Simulation summary

Within r2SCAN+U, Ac2CeK3O6 (space group No. 12) is found to have an electric field gradient (EFG) Vzz at actinium nuclei of 44.5 ×10²¹ V/m² and an asymmetry parameter η of the Ac EFG tensor of 0.02.
Ti3Nb2C4 (space group C2/m) was studied in DFT (r2SCAN), where its electric field gradient (EFG) Vzz at niobium nuclei equals -8.40 ×10²¹ V/m², its asymmetry parameter η of the Nb EFG tensor equals 0.30, its modulus of the niobium nuclear quadrupole coupling e²Qq/h equals 65.0 MHz and its highest ν_NQR(Nb) equals 10.8 MHz.
Sn4Ga (space group No. 12) was studied in DFT (r2SCAN), where its electric field gradient (EFG) Vzz at gallium nuclei equals 2.66 ×10²¹ V/m², its asymmetry parameter η of the Ga EFG tensor equals 0.62, its modulus of the gallium nuclear quadrupole coupling e²Qq/h equals 11.0 MHz and its highest ν_NQR(Ga) equals 5.83 MHz.
Within r2SCAN+U+rVV10, PdFeCl5 (space group No. 15) is found to have an electric field gradient (EFG) Vzz at iron nuclei of 8.18 ×10²¹ V/m² and an asymmetry parameter η of the Fe EFG tensor of 0.46.